Compound	Space group	Case	Functional	Remark	Result
PtSiS	Pca21	-	r²SCAN	-	orientationally averaged effective hole mass (harmonic average) 0.405 mₑ; isotropic shear modulus μ (Hill approximation) 90.85 GPa; polycrystalline Young's modulus (Hill) 228.3 GPa; polycrystalline Poisson's ratio ν (Hill average) 0.256; isotropic aggregate VP 5.662 km/s
TiSnS3Se	#8	-	HSE06+D3(BJ)	doubtful	theoretical minimum vertical band gap 1.229 eV
Sc4AgCu2Ga	#166	Pd substituting for Ag, 1 out of 4	WC	doubtful: it includes the strain energy of another functional's geometry	energy of substitution -1.39 eV
TiRh8	I4/mmm	(110) surface, 11.4 Å film	r²SCAN	-	average nearest-neighbour interatomic distance 2.636 Å; film thickness t from the outermost nuclear positions 9.348 Å; minimum atomic pair distance r_min 2.610 Å
IrPS3Se	#12	two-dimensional crystal, number of layers: 2	LDA	-	IP 5.78 eV
orthorhombic CaGe2O5	-	Bi substituting for Ca, 1 out of 4	r²SCAN	-	energy of substitution 7.19 eV
ZrAuZn2	-	(110)-oriented slab, thickness ≈ 9 Å, Ga substituted for the outermost Zn	PBEsol	-	work function φ 4.27 eV
NaTlO2	#141	-	HSE06	-	theoretical maximum bandgap in the neighbourhood of the Fermi energy 1.744 eV; theoretical HOMO-LUMO gap 1.744 eV